DFT results

Within DFT (PBE), trigonal InBSb2 in P3m1 (under an applied pressure of 4.5 GPa) is found to have a V/N of 24.4 A^3/atom. tetragonal Ti2NaCAs in P4mm (-3.6% axial strain in the [100] direction) was studied in MACE-MPA-0 (machine-learned potential), where its elastic strain energy equals 4.724 meV/atom and its applied uniaxial stress (σ > 0 for tension) equals -2.043 GPa. beta-Sc3LaB4O12 in R32 was studied in DFT (PBEsol), where its hole effective mass m_h* harmonically averaged over directions equals 1.577 m₀. Within PET-MAD-S 1.6 (machine-learned potential), trigonal Cd5ZnTe6 in P31m is found to have a formation energy of -0.58 eV per atom. tetragonal PbSc2SrO6 in P4/mmm (under an applied pressure of 9 GPa) was studied in DFT (PBEsol), where its DOS within ~0.2 eV of E_F equals 0.967 states/eV per atom. Within DFT-LDA, chalcopyrite NaPN2 in I-42d (-2.4% biaxial strain in the (001) plane) is found to have a mean clamped-ion dielectric constant of 4.021, a static refractive index n(0) averaged over directions of 2.005 and a n_e − n_o of 0.022. Within r²SCAN+rVV10, trigonal ordered ZrS1.5Se0.5 in P3m1 is found to have a hole effective mass m_h* harmonically averaged over directions of 0.338 m₀, a polycrystalline shear modulus in the Voigt-Reuss-Hill approximation of 25.02 GPa, a VRH-averaged elastic modulus E of 61.15 GPa, an elastic constant C11 of 135.9 GPa and an elastic constant C12 of 27.77 GPa. orthorhombic Nb2FeAlBa4O12 in Amm2 (+4.5% axial strain in the [010] direction) was studied in PBEsol+U, where its calculated band gap equals 0.42 eV.